pyridine adsorbed on α-cristobalite SiO2(101) with 4.9 single silanols per nm², associative (non-dissociative) adsorption at 0.61 nm⁻² / CCSD(T)-corrected RPA+rSE//r2SCAN+rVV10 (remark: this method missed its lab check) / E$_{ad}$ (negative values indicate attraction to the surface) -0.78 eV